DFT results

[MACE-MPA-0 (machine-learned potential)] ScInN2 (space group P4/mmm), neutral In-on-Sc antisite, 32-atom cell, from the pure elements: ΔE_f = 4.32 eV
[HSE06@PBE] rhombohedral Ga2S3 (11-20) surface (space group R-3c), 9.3 Å slab: ionization energy = 6.93 eV
[MS2] FeB-type TiSi (space group Pnma), (001) surface, 12.3 Å film: WF = 4.15 eV
[PW91] gamma-TiCu (space group P4/nmm), (100) surface, 6.2 Å film: DOS near E_F (about ±0.2 eV) = 1.068 states/eV per atom
[PET-OMat-S (machine-learned potential)] trigonal In2PSb (11-20) surface (space group P3m1), 8.7 Å slab: specific surface energy = 0.30 J m-2
[PBE0] Pb5SeTe4 (space group I4/mmm), Sb substituting for Pb (next to 1 Se and 5 Te), 10% Sb (remark: doubtful): net spin magnetisation per cell = 0.000 Bohr magnetons, highest spin moment of any atom = 0.000 Bohr magnetons
[r²SCAN] monoclinic Ru4Cu3Al3 (space group C2/m): cell volume per atom = 12.9 Å^3/atom
[rev-vdW-DF2] Zn2PBr, two-dimensional structure (remark: doubtful): ionization energy = 4.38 eV
[PBEsol+D3] monoclinic Ga5AlN6 (space group Cm) (remark: doubtful: it includes the strain energy of another functional's geometry): ΔH_f = -0.73 eV atom⁻¹
[PBE+D3(BJ)] monoclinic HfZrSn2S4Se4 (space group C2/m): D_calc = 5.576 g cm⁻³, avg. NN distance r_NN = 2.609 angstrom, lattice parameter a = 11.82 angstrom, unit cell dimension b = 7.420 angstrom, cell length c = 8.621 angstrom, lattice angle β of the conventional cell = 131.5 °
[PBEsol] monoclinic Si5C2Ge3 (space group Cm), As incorporated on the Ge sublattice (site 2 of 3), 1 of 9 replaced: DOS near E_F (about ±0.4 eV) = 0.136 states/eV per atom
[LDA] monoclinic SnMoSeS3 (space group Pm): DOS near E_F (about ±0.4 eV) = 0.321 states/eV per atom
[HSE06] ScGa2AlN4 (space group P3m1): calculated band gap E_g = 3.84 eV
[PBE] tetragonal Si3CGe2 (100) surface (space group I-4m2), 3.7 Å slab, dangling bonds saturated with H: calculated band gap E_g = 1.14 eV
[rVV10] trigonal In2GaSe4 (space group P3m1) (remark: doubtful: it includes the strain energy of another functional's geometry): ΔH_f = -0.43 eV atom⁻¹
[r2SCAN+rVV10] rhombohedral C (space group R-3m), two-dimensional structure, 1 layer thick: cleavage energy E_cl = 0.33 J m-2